Task: estimate the GGA-PBEsol result for LaAs2O4Br (P4/mmm, no. 123).
Answer: formation energy -1.70 eV/atom